compound	space group	case	method	result
MgAl2Se4 (magnesium aluminum selenide)	Aem2, No. 39	-	DFT-PBEsol	calculated VBM–CBM gap 2.11 eV
FeCo3Au3 intermetallic	Cm, No. 8	+3% [100] uniaxial strain, lateral dimensions fixed	EAM (force field)	energy relative to the unstrained structure 6.771 meV atom⁻¹; applied uniaxial stress (σ > 0 for tension) 5.214 GPa